Calculated properties

Crystal; Symmetry; Case; Functional; Remark; Result
PdBr2; C2/c; -; r²SCAN+rVV10; -; "density-of-states mass of conduction electrons 1.4 m0; N_C (300 K) 4.3e+19 cm^-3; E_CB2 − E_CB1 0.00 eV; effective mass of holes 1.7 m0; hole density-of-states effective mass 1.8 m0; 300 K effective density of valence-band states N_V 6.1e+19 cm^-3"
Sc3Ni6Al2; Im-3m; -; r²SCAN; metallic, and in good metals electrons carry most of the heat; "Wiedemann–Franz estimate of κ_e at T = 300 K 14 W/(m K); bulk/shear modulus ratio 1.77; P-wave velocity V_P 6.16 km/s; S-wave velocity V_S 3.50 km/s; average sound speed v_avg 3.89 km/s; Debye temperature θ_D 478 K; κ_ph,min 1.2 W/(m K)"
CaCo2O4; I4_1/a; -; r²SCAN+U; -; "in-plane electron effective mass m*_ab 2.7 m0; electron effective mass m_e* along the c direction 8.5 m0"
YSnBr5; P21/m; 119Sn Mössbauer spectrum; r²SCAN+rVV10; -; "tin isomer shift referenced to SnO2 or CaSnO3 4.16 mm/s; ΔE_Q(Sn) 0.26 mm/s; principal component of the electric field gradient at the tin site -2.89 ×10²¹ V/m²; Sn-site field-gradient asymmetry parameter 0.67"
Na2Ti3O7; P2_1/m; -; r²SCAN; -; "average Bader volume per Na atom 9.0 Å³; average Bader volume per Ti atom 7.0 Å³; average Bader volume per O atom 15.1 Å³"
Rb2CuI3; C2/c; -; r²SCAN+rVV10; -; "average net Bader charge per Rb atom 0.83 e; average net Bader charge per Cu atom 0.32 e; average net Bader charge per I atom -0.66 e"
Li2Pr2Ge3; Cmcm; -; r²SCAN; -; formation energy -0.79 eV per atom
ZnNi9O10; P-1; -; r²SCAN+U; -; net magnetization 0.10 μB per atom
AgCu2TaSe4; P-42m; -; r²SCAN+rVV10; -; bulk modulus B_0 34 GPa
PdSO4; C2/c; -; r²SCAN; -; "principal component of the electric field gradient at the sulfur site 0.46 ×10²¹ V/m²; S-site field-gradient asymmetry parameter 0.87; magnitude of e²qQ/h at the S site 0.771 MHz; position of the highest-frequency peak in the sulfur NQR spectrum 0.432 MHz"
Tb2MnGa6; Fm-3m; -; r²SCAN; -; volume per atom 18.4 Å³ per atom
Tl2PbThS4; P2/m; -; r²SCAN with spin–orbit coupling; -; bandgap (r2SCAN, SOC included) 1.18 eV